First-principles data

With PBEsol, we obtain for the (100) surface plane of D0a Ni$_{3}$Ta (film thickness 4.2 Å) an average DOS within approximately ±0.2 eV of the Fermi level of 0.736 states/eV per atom. Calculations on Sn$_{2}$PbZn$_{3}$As$_{2}$P$_{4}$ in I2$_{1}$2$_{1}$2$_{1}$, #24 with PBE yield an average distance from As to its 4 nearest neighbors of 2.586 angstrom. Calculations on a sheet of CdI2O6 in P212121 (2 layers) with LDA yield a VBM depth below vacuum of 6.36 eV. With PBE, we obtain for the (010) surface plane of TiHfS$_{4}$ in Pc, #7 (film thickness 12.4 Å) a VBM depth below vacuum of 6.18 eV. With HSE06@PBE, we obtain for the (010) surface plane of Zn$_{3}$Mg$_{3}$SSe$_{5}$ in Cm, #8 (film thickness 12.3 Å) a calculated bandgap of 3.04 eV. With PBEsol, we obtain for Si$_{2}$CGe in P3m1, #156 a formation energy of 0.40 eV atom⁻¹. With PBE+D3, we obtain for BiSnCu$_{2}$ in P-6m2, #187 (remark: doubtful) a mean Fermi speed of 8.416 10⁵ m/s. With r2SCAN, we obtain for neutral lithium at an interstitial site (Li$_{i}$) in Nb$_{2}$AsP in Cc, #9 (32 atoms/cell) a displacement d$_{max}$ of the most displaced host atom of 0.159 angstrom. With PBEsol, we obtain for the (100) surface plane of Al$_{3}$Ga$_{2}$Sb$_{5}$ in C2, #5 (film thickness 4.8 Å) an average distance from each atom to its closest neighbor of 2.770 angstrom, a separation of the film's two opposite outermost atomic planes of 4.061 angstrom and a separation of the closest pair of atoms of 2.714 angstrom. Calculations on the (010) surface plane of PdIrGe$_{2}$ in Pmc2$_{1}$, #26 (film thickness 12.4 Å) with r2SCAN yield a workfunction of 4.38 eV. With WC, we obtain for a neutral vacancy on the tellurium sublattice (V$_{Te}$) (site 2 of 2) in CdBe$_{3}$S$_{2}$Te$_{2}$ in R3m, #160 (32-atom supercell, elemental reference states) (remark: doubtful: it includes the strain energy of another functional's geometry) an energy of formation of 4.74 eV. Calculations on a neutral vacancy on the aluminum sublattice (V$_{Al}$) in Ga$_{3}$AlN$_{4}$ in P3m1, #156 (32-atom supercell, elemental reference states) with PBEsol yield an energy of formation of 9.10 eV. With LDA, we obtain for the (11-20) surface of HfMoN2 in P-6m2 (7.3 Å film) a workfunction of 3.37 eV. Calculations on oxygen replacing nitrogen (O$_{N}$) in Zr$_{3}$CN$_{2}$ in I4/mmm, #139 (25% O-doped) with LDA yield an average DOS within approximately ±0.4 eV of the Fermi level of 0.283 states/eV per atom. With PBE, we obtain for the (11-20) surface plane of In$_{2}$SrAs$_{2}$ in P6$_{3}$/mmc, #194 (film thickness 8.6 Å) an electron affinity of 3.40 eV. With PBEsol, we obtain for the (100) surface plane of dicesium trisulfide in Cmc2$_{1}$, #36 (film thickness 15.1 Å) a surface formation energy of 0.18 J/m^2. With PBEsol, we obtain for a neutral Ti vacancy (site 2 of 2) in a sheet of Ti2N2ClBr (24-atom cell, from the pure elements) an energy of formation of 11.57 eV. Calculations on AlInO$_{3}$ in R32, #155 with PBEsol+D3(BJ) yield a formation energy of -2.34 eV atom⁻¹. With LAK, we obtain for lead replacing yttrium (Pb$_{Y}$) in Ga$_{2}$InYN$_{4}$ in I-4, #82 (1 out of 4) (remark: doubtful) a M$_{tot}$ per cell of 0.375 μ_B and a maximum site-projected spin moment of 0.064 μ_B. With PBEsol, we obtain for a neutral vacancy on the cadmium sublattice (V$_{Cd}$) in wurtzite cadmium telluride (36 atoms/cell) an average displacement of first-nearest-neighbor atoms away from the defect site of -0.277 angstrom and a displacement d$_{max}$ of the most displaced host atom of 0.304 angstrom. With PBEsol, we obtain for a neutral P-on-Al antisite in wurtzite AlP in P63mc (36-atom cell, P-rich) an energy of formation of 1.60 eV. Calculations on neutral hydrogen at an interstitial site (H$_{i}$) in Mg$_{3}$B$_{2}$O$_{6}$ in Pnnm, #58 (44-atom supercell, elemental reference states) with PBE (remark: doubtful: it includes the strain energy of another functional's geometry) yield an energy of formation of 3.16 eV. Calculations on the (11-20) surface plane of AlGa$_{4}$Sb$_{5}$ in R3m, #160 (film thickness 8.7 Å) with PBEsol yield a surface formation energy of 0.55 J/m^2. Calculations on CuAu$_{2}$ in P-3m1, #164 with PBEsol yield an average DOS within approximately ±0.4 eV of the Fermi level of 0.271 states/eV per atom. With PBE+D3(BJ), we obtain for a 2D sheet of 3R-MoSSe in R3m, #160 (2-layer slab) (remark: doubtful) a VBM depth below vacuum of 4.40 eV. With revPBE, we obtain for the (001) surface plane of B1 yttrium antimonide (film thickness 6.1 Å) a calculated bandgap of 0.00 eV. Calculations on a neutral vacancy on the niobium sublattice (V$_{Nb}$) (site 1 of 2) in Nb$_{3}$HfC$_{4}$ in R-3m, #166 (32 atoms/cell) with PBEsol yield an average displacement of first-nearest-neighbor atoms away from the defect site of 0.049 angstrom and a displacement d$_{max}$ of the most displaced host atom of 0.061 angstrom. Calculations on a 2D sheet of AuLiI$_{4}$ in P2$_{1}$/c, #14 (1L) with PET-MAD-S 1.6 (machine-learned potential) (remark: doubtful: it includes the strain energy of another functional's geometry) yield a formation energy of -0.66 eV atom⁻¹. Calculations on tungsten replacing niobium (W$_{Nb}$) (3-fold site) in NbTa$_{2}$N$_{3}$ in P3, #143 (1 out of 6) with revPBE yield an average DOS within approximately ±0.4 eV of the Fermi level of 0.153 states/eV per atom. With PBEsol, we obtain for the (100) surface plane of HfNF in Pmn2$_{1}$, #31 (film thickness 6.6 Å) a VBM depth below vacuum of 4.93 eV. With PBE, we obtain for lutetium replacing lanthanum (Lu$_{La}$) in Al$_{2}$LaGe$_{2}$ in P-3m1, #164 (1 out of 6) an average DOS within approximately ±0.4 eV of the Fermi level of 0.356 states/eV per atom. Calculations on a slab cut parallel to the (110) plane of titanium monosilicide (thickness ~7 Å, N replacing the outermost Si atoms) with PBE yield an average DOS within approximately ±0.2 eV of the Fermi level of 0.908 states/eV per atom.